At the r²SCAN level, substitutional O on the Sb site at the Al-core 90° Shockley partial in cubic aluminum antimonide (F-43m) (Burgers vector 1/6⟨112⟩, line along ⟨110⟩, glide plane (111), core structure: glide set, with the double-period reconstruction, one defect per 17.5 Å of line) (remark: this method missed its lab check in Si; the core shifts or is rebuilt, so it depends on the defects' spacing; includes the potential of a charged line, which depends on the cell) shows a segregation energy from the bulk (charge state -1) to the dislocation core (charge state +1), Fermi level at mid-gap, sign chosen so that positive means attraction of 0.90 eV, a defect–dislocation binding energy for q = +1, positive for attraction of 1.36 eV and a defect–dislocation binding energy for q = -1, positive for attraction of 0.96 eV.

At the r²SCAN level, C_Si at the Si core of the vacancy-type Frank partial dislocation in hexagonal silicon carbide (P6_3mc) (4H polytype, Burgers vector 1/4[0001], line along ⟨11-20⟩, fault plane (0001), lowest core structure found, one defect per 12.3 Å of line) (remark: this method missed its lab check in Si) shows a defect–dislocation binding energy at E_F = E_V + 0.57 eV, positive for attraction of 2.15 eV and a defect–dislocation binding energy at E_F = E_V + 1.74 eV, positive for attraction of 1.75 eV.

At the r2SCAN on RPBE geometries level, Ir on Co's site at the basal ⟨a⟩ edge dislocation in Co (P63/mmc) (Burgers vector 1/3⟨11-20⟩, line along ⟨1-100⟩, glide plane (0001), one defect per 8.7 Å of line) (remark: this method missed its lab check in other metals; this method wrongly puts fcc cobalt below hcp) shows a defect–dislocation interaction energy, with attraction counted as positive of 0.15 eV.

According to HSE06 on r2SCAN geometries, calcium on the aluminum sublattice at a threading edge dislocation with b = 1/3⟨11-20⟩ in hexagonal aluminum nitride (P6_3mc) (Burgers vector 1/3⟨11-20⟩, line along [0001], glide plane (1-100), core structure: 4 ring, one defect per 10.0 Å of line) (remark: the same calculation in r2SCAN missed its lab check in Si; the clean core has a lower form, which was corrected for) has a defect–dislocation binding energy for q = -1, positive for attraction of 3.61 eV and a defect–dislocation binding energy for q = 0, positive for attraction of 3.63 eV.

According to GGA-PBEsol, substitutional Ar on the Ag site at the 1/2⟨110⟩ edge dislocation in cubic silver (Fm-3m) (Burgers vector 1/2⟨110⟩, line along ⟨112⟩, glide plane (111), one defect per 9.9 Å of line) (remark: the same calculation in r2SCAN missed its lab check) has a defect–dislocation interaction energy, with attraction counted as positive of 0.50 eV.

At the HSE06 on r2SCAN geometries level, O interstitial at the Ga core of the vacancy-type Frank partial in cubic gallium arsenide (F-43m) (Burgers vector 1/3⟨111⟩, line along ⟨110⟩, fault plane (111), lowest core structure found, one defect per 16.0 Å of line) (remark: the same calculation in r2SCAN missed its lab check in Si) shows a defect–dislocation binding energy at E_F = E_V + 0.1 eV, positive for attraction of 1.40 eV and a defect–dislocation binding energy at E_F = E_V + 1.22 eV, positive for attraction of 1.98 eV.

According to r²SCAN, N on As's site at the B core of the 90° Shockley partial in BAs (F-43m) (Burgers vector 1/6⟨112⟩, line along ⟨110⟩, glide plane (111), core structure: glide set, with the double-period reconstruction, one defect per 13.5 Å of line) (remark: this method missed its lab check in Si; the clean dislocation would itself be charged) has a defect–dislocation binding energy for q = 0, positive for attraction of 0.99 eV.

According to r2SCAN on PBEsol geometries, O interstitial at the 1/3⟨11-20⟩{1-100} edge dislocation in hexagonal zirconium (P6_3/mmc) (Burgers vector 1/3⟨11-20⟩, line along [0001], glide plane (1-100), one defect per 10.2 Å of line) (remark: this method missed its lab check in other metals) has a defect–dislocation interaction energy, with attraction counted as positive of 0.08 eV.